Computed values

With HSE06 hybrid DFT, we obtain for a (010)-oriented Au3In2Sn surface [P2_1/m, monoclinic] (7.7 Å film) (remark: doubtful: it includes the strain energy of another functional's geometry) a surface energy of 0.6 J/m^2. With DFT (PBEsol), we obtain for Zn2PN3 [Cmc21] a bulk modulus B of 192 GPa. With r2SCAN meta-GGA, we obtain for Cd4MgZn3S2Te6 [Cm, monoclinic] an average volume per atom of 30 Å³/atom. With r2SCAN meta-GGA, we obtain for Pt substituting for In in rock-salt InAs [Fm-3m] (1 in 16) a D(E) averaged from about 0.4 eV below to about 0.4 eV above E_F of 0.465 states/eV per atom. With SevenNet-l3i5 (machine-learned potential), we obtain for Ga_Al (next to 4 Al, 4 Nb and 4 Ti) in Ti3NbMoAl3 [P4mm, tetragonal] (1 in 12) (remark: doubtful: it relaxed to a cell whose proportions differ from the given one's by over 8%) a substitutional energy of 0.0 eV. With HSE06 hybrid DFT, we obtain for C_Al in CuAl2O4 [I4_1/amd, tetragonal] (1 in 8) a D(E) averaged from about 0.4 eV below to about 0.4 eV above E_F of 0.060 states/eV per atom, a spin polarization around the Fermi energy of -67.18 %, a total magnetic moment per cell of 3 Bohr magnetons and a highest spin magnetic moment among all atomic sites of 0.751 Bohr magnetons. Calculations on a sheet of MgWO4 [C2/c] (2 layers) with r2SCAN+rVV10 yield an ionization potential (IP) of 8.7 eV. Calculations on Re_Y in monoclinic YNbO4 (1 in 8) with r2SCAN+D3(BJ)-ATM yield a total magnetic moment per cell of 2 Bohr magnetons and a highest spin magnetic moment among all atomic sites of 1.238 Bohr magnetons. With PET-OMAD-S (machine-learned potential), we obtain for WMoRu6 [P-3m1, trigonal] a G_H of 140.8 GPa, a VRH Young's modulus of 365.9 GPa, an elastic constant C11 of 491.1 GPa, an elastic constant C12 of 221.4 GPa, an elastic constant C13 of 184.1 GPa and an elastic constant C33 of 572.4 GPa. With B1WC, we obtain for Sr5Bi2O2 [P4/mmm] a theoretical width of the largest electronic gap close to E_F of 1.352 eV and a theoretical energy gap between occupied and unoccupied states of 1.352 eV. With r2SCAN meta-GGA, we obtain for a (100)-oriented PdPb2 surface [I4/mcm, tetragonal] (13.8 Å film) a work function of 3.8 eV. With DFT (PBEsol), we obtain for a (010)-oriented MgRh2Zn3 surface [P2_1/m, monoclinic] (6.0 Å film) a work function of 4.5 eV. Calculations on neutral Vac_In (site 2 of 7) in In7NAs6 [R3m, rhombohedral] (42-atom cell) with DFT-LDA (remark: doubtful: the moment doesn't fit the electron count, so bands are partly filled on this k-mesh) yield a total magnetic moment per cell of 1.923 Bohr magnetons and a highest spin magnetic moment among all atomic sites of 0.518 Bohr magnetons. With HSE06 hybrid DFT, we obtain for Mo_Hf in CaHfCu4Al2 [P-6m2, hexagonal] (1 in 4) a substitutional energy of 1.9 eV. With DFT (PBEsol), we obtain for Pb2SnSe3 [C2/m, monoclinic] an average volume per atom of 28 Å³/atom. With PBEsol+DMFT, we obtain for cubic Laves phase TaCo2 a largest long-lived d-shell local moment in the paramagnetic state of 0.273 Bohr magnetons and a largest instantaneous d-shell moment m_inst of 1.498 Bohr magnetons. With DFT (PBEsol), we obtain for WCrB2 [I4_1md, tetragonal] an average volume per atom of 9 Å³/atom. Calculations on YScN2 [I41/amd] with HSE06 hybrid DFT yield a theoretical E_g^dir of 0.997 eV and a directionally averaged hole effective mass (harmonic mean) of 0.355 m_0. Calculations on V substituting for Sc in wolframite-type ScTaO4 [P2/c] (1 in 4) with vdW-DF-C09 yield a total magnetic moment per cell of 2 Bohr magnetons and a highest spin magnetic moment among all atomic sites of 1.780 Bohr magnetons. With DFT-LDA, we obtain for neutral La_i in La6IrO12 [R-3, rhombohedral] (38-atom cell, from the pure elements) (remark: doubtful: it includes the strain energy of another functional's geometry) a defect formation enthalpy ΔH_f of -4.6 eV. Calculations on Cs3Al2GaBi3H3 [R3, rhombohedral] with HISS+SOC yield a directionally averaged hole effective mass (harmonic mean) of 0.072 m_0. Calculations on Au_Ag in AgCu7 [Fmmm, orthorhombic] (1 in 4) with DFT (PBEsol) yield a D(E) averaged from about 0.4 eV below to about 0.4 eV above E_F of 0.298 states/eV per atom. Calculations on the (010) surface of V3C2 [Cmcm] (9.3 Å film) with DFT (PBEsol) yield a surface energy of 4.1 J/m^2. Calculations on a (110)-oriented α-TiPt surface (8.2 Å film) with MS0 (remark: doubtful: it includes the strain energy of another functional's geometry) yield a surface energy of 2.2 J/m^2. Calculations on MgLaPd2Al [P4/nmm] with SevenNet-0 (machine-learned potential) yield a bulk modulus B of 74 GPa. Calculations on a (100)-oriented Mn2Zr2CGe2 surface [I4/mmm, tetragonal] (5.7 Å film) with DFT (PBEsol) yield a theoretical band gap of 0.0 eV. Calculations on In10N2As5PSb2 [Pm] with HSE06 hybrid DFT (remark: doubtful: it includes the strain energy of another functional's geometry) yield an E_form of -0.1 eV per atom. With HSE06 hybrid DFT, we obtain for Ir_V in Mg3V2O8 [Cmce, orthorhombic] (1 in 4) a theoretical width of the largest electronic gap close to E_F of 2.756 eV and a theoretical energy gap between occupied and unoccupied states of 2.756 eV. As measured, undoped Mg3V2O8 (Cmce) has an optical gap of 3.85 eV (fundamental absorption boundary, optical absorption). With HSE06 hybrid DFT, we obtain for a (100)-oriented slab of Na3CrO4 (about 10 Å thick (on the ordered crystal's own axes), with Se for the outermost O) (remark: doubtful) an electron affinity χ of 4.5 eV. Calculations on Be substituting for Al in C11b Cr2Al [I4/mmm] (20% Be) with DFT-LDA yield a D(E) averaged from about 0.4 eV below to about 0.4 eV above E_F of 0.752 states/eV per atom. With HSE06 hybrid DFT, we obtain for Sb_Cr in CrGaAl2 [I4/mmm, tetragonal] (1 in 8) a D(E) averaged from about 0.4 eV below to about 0.4 eV above E_F of 0.265 states/eV per atom, a spin polarization around the Fermi energy of 0.39 %, a total magnetic moment per cell of 3.079 Bohr magnetons and a highest spin magnetic moment among all atomic sites of 3.679 Bohr magnetons. With DFT (PBEsol), we obtain for a (11-20)-oriented YZnAsO surface [R-3m, rhombohedral] (5.9 Å film) a surface energy of 0.9 J/m^2.